DFT results

1. a free-standing (110) film of 6 cation layers cut from rutile (P42/mnm) GeO2, 2×1 cell, bare, doped with 1 Hf for Ge per 36 Å² cell, dopants in the middle layers: r2SCAN on r2SCAN+rVV10 geometries (remark: not checked against measurements) solution energy (taking up monoclinic HfO2 and giving off rutile GeO2) 1.527 eV per Hf, absolute difference in vacuum-level step between the doped and undoped films 0.04 eV